With ωB97M-V//ωB97X-D3(BJ), we obtain for the gas-phase dissociation NbF5(AsH3)⁺ (in loosely held pieces) → NbF4(AsH3)⁺ + F (remark: not checked against measurements) a dissociation energy at 0 K of 3.14 eV. Calculations on gas-phase fragmentation of the ZnCl(NC₄H₈)⁻ anion to ZnCl⁻ and neutral NC₄H₈ (ligand: pyrrolidino) with ωB97M-V//ωB97X-D3(BJ) (remark: not checked against measurements) yield a dissociation energy at 0 K of 1.21 eV. With ωB97M-V//ωB97X-D3(BJ), we obtain for the gas-phase dissociation Ir(acac)(chd)⁻ → Ir(chd) + acac⁻ (acac: acetylacetonato, chd: 1,3-cyclohexadiene) (remark: not checked against measurements) a dissociation energy at 0 K of 2.60 eV. With ωB97M-V//ωB97X-D3(BJ), we obtain for the gas-phase dissociation Si(OH)(OEt)2⁺ → Si(OEt)2⁺ + OH (remark: not checked against measurements) a dissociation energy at 0 K of 5.64 eV. With ωB97M-V//ωB97X-D3(BJ), we obtain for gas-phase fragmentation of the Rh(C₂H₄)(CO)⁻ anion to Rh(CO)⁻ and neutral C₂H₄ (remark: not checked against measurements; unsure, as CCSD(T) disagrees) a dissociation energy at 0 K of 1.74 eV. Calculations on the gas-phase dissociation Sn(CH2SiMe3)Cl3⁺ → Sn(CH2SiMe3)Cl2⁺ + Cl with ωB97M-V//ωB97X-D3(BJ) (remark: not checked against measurements; the ion is at best metastable) yield a dissociation energy at 0 K of 1.52 eV. Calculations on the gas-phase dissociation allyl⁺ → CH2CHCH + H⁺ (parent molecule: allyl radical) with ωB97M-V//ωB97X-D3(BJ) (remark: not checked against measurements) yield a dissociation energy at 0 K of 10.10 eV. With ωB97M-V//ωB97X-D3(BJ), we obtain for gas-phase elimination of an atomic fluorine anion from CF₃COOH⁻ to leave CF₂C(O)OH (parent molecule: trifluoroacetic acid) (remark: not checked against measurements; the ion is at best metastable) a dissociation energy at 0 K of 1.64 eV. With ωB97M-V//ωB97X-D3(BJ), we obtain for the gas-phase dissociation AlBr3(thf)⁺ → AlBr3 + THF⁺ (thf: tetrahydrofuran) (remark: not checked against measurements) a dissociation energy at 0 K of 1.62 eV. Calculations on the gas-phase dissociation ZnEt(nBu)⁺ → Zn(nBu)⁺ + C2H5 with ωB97M-V//ωB97X-D3(BJ) (remark: not checked against measurements) yield a dissociation energy at 0 K of 1.53 eV. Calculations on the gas-phase dissociation HfCp2Me2⁻ → HfCp2Me⁻ + CH3 with ωB97M-V//ωB97X-D3(BJ) (remark: not checked against measurements; more diffuse functions might bind the anion more; the ion is at best metastable) yield a dissociation energy at 0 K of 2.72 eV. With ωB97M-V//ωB97X-D3(BJ), we obtain for the gas-phase dissociation SiEt⁺ → Si⁺ + C2H5 (remark: not checked against measurements) a dissociation energy at 0 K of 4.16 eV. Calculations on the gas-phase dissociation Hf(NMe2)4⁺ → Hf(NMe2)3⁺ + NMe2 with ωB97M-V//ωB97X-D3(BJ) (remark: not checked against measurements) yield a dissociation energy at 0 K of 2.43 eV. Calculations on the gas-phase dissociation SnMe2(OH)⁺ → SnMe2 + OH⁺ with ωB97M-V//ωB97X-D3(BJ) (remark: not checked against measurements) yield a dissociation energy at 0 K of 9.17 eV. With ωB97M-V//ωB97X-D3(BJ), we obtain for the gas-phase dissociation SiH2(NHtBu)2⁺ → SiH(NHtBu)2 + H⁺ (remark: not checked against measurements) a dissociation energy at 0 K of 9.51 eV. Calculations on the gas-phase dissociation GeF4(SMe2)⁻ (in loosely held pieces) → GeF3(SMe2)⁻ (as loosely held pieces) + F with ωB97M-V//ωB97X-D3(BJ) (remark: not checked against measurements) yield a dissociation energy at 0 K of 2.83 eV. Calculations on the gas-phase dissociation CoCp(C2H4)⁻ → Co(C2H4) + Cp⁻ with ωB97M-V//ωB97X-D3(BJ) (remark: not checked against measurements; a ground state's spin is unsure; spin-contaminated) yield a dissociation energy at 0 K of 2.68 eV. With ωB97M-V//ωB97X-D3(BJ), we obtain for the gas-phase dissociation Mo(PF3)⁺ → Mo + PF3⁺ (remark: not checked against measurements) a dissociation energy at 0 K of 5.40 eV. Calculations on the gas-phase dissociation Me2CO⁺ → CH3CO⁺ + CH3 (parent molecule: acetone) with ωB97M-V//ωB97X-D3(BJ) (remark: not checked against measurements) yield a dissociation energy at 0 K of 0.96 eV. With ωB97M-V//ωB97X-D3(BJ), we obtain for gas-phase fragmentation of the AlH(OH)₂⁻ anion to AlH(OH)⁻ and neutral OH (remark: not checked against measurements; the ion is at best metastable) a dissociation energy at 0 K of 4.31 eV. With ωB97M-V//ωB97X-D3(BJ), we obtain for the gas-phase dissociation GeF(NH2)2⁻ → GeF(NH2) + NH2⁻ (remark: not checked against measurements) a dissociation energy at 0 K of 2.82 eV. With ωB97M-V//ωB97X-D3(BJ), we obtain for the gas-phase dissociation HfOI2⁺ → HfOI + I⁺ (remark: not checked against measurements; includes a large, rough spin-orbit shift) a dissociation energy at 0 K of 4.48 eV. With ωB97M-V//ωB97X-D3(BJ), we obtain for the gas-phase dissociation CrI3⁺ (rearranged) → CrI2⁺ (rearranged) + I (remark: not checked against measurements; unsure, as CCSD(T) disagrees; includes a large, rough spin-orbit shift) a dissociation energy at 0 K of 1.46 eV. With ωB97M-V//ωB97X-D3(BJ), we obtain for the gas-phase dissociation YCl2(SMe)⁺ → YCl(SMe) + Cl⁺ (remark: not checked against measurements) a dissociation energy at 0 K of 9.77 eV.